Computed values

1. LuNiOsSi2 in I-4m2, No. 119: DFT (r2SCAN) d_NN(Ni–Si) 2.34 Å, d_NN(Os–Si) 2.34 Å, d_NN(Lu–Si) 3.02 Å
2. NbRh4Pt4 in I4/mmm: DFT (r2SCAN) shortest Pt–Pt bond length 2.72 Å, d_NN(Nb–Rh) 2.74 Å